DFT results

Compound	Symmetry	Method	Result
Au2TeSe	Cm	r2SCAN+D4	magnetic moment 0.00 μB/atom
Ca4Ga6O13	I-43m	r2SCAN	formation energy -2.48 eV/atom
TaS2Cl2	C2/m	HSE06	calculated direct gap E_g^dir 2.29 eV
SrAg3In2	P6/mmm	r2SCAN	formation energy -0.25 eV/atom
NaGeH3	R3m	HSE06	calculated direct gap E_g^dir 3.70 eV
Ir2B	Fm-3m	r2SCAN	formation energy 0.05 eV/atom
WReB4	P-6m2	r2SCAN	theoretical density 12.31 g/cm^3; cohesion energy 7.11 eV/atom; electronic density of states at the Fermi level N(E_F) 0.26 per eV per atom
Ra4SnSe2	I4_1/amd	r2SCAN	theoretical density 5.99 g/cm^3; cohesion energy 3.49 eV/atom
Tl2Cu2HfTe4	Ibam	r2SCAN+rVV10	magnetic moment 0.00 μB/atom
Ba3LaFe4O12	R-3	r2SCAN	formation energy -2.37 eV/atom
Li3Si	Fm-3m	r2SCAN	magnetic moment 0.00 μB/atom
Tl2F3	P2_1/c	r2SCAN+rVV10	formation energy -1.98 eV/atom